{"compound": "Gd3ScO", "space_group": "Pm-3m", "method": "MACE-MPA-0 (machine-learned potential)", "remark": "not the ground state", "average volume per atom [Å³/atom]": 23.8}
{"compound": "TaNbNi", "space_group": "Ima2", "method": "LDA", "D(E) averaged from about 0.2 eV below to about 0.2 eV above EF [states/eV per atom]": 1.127}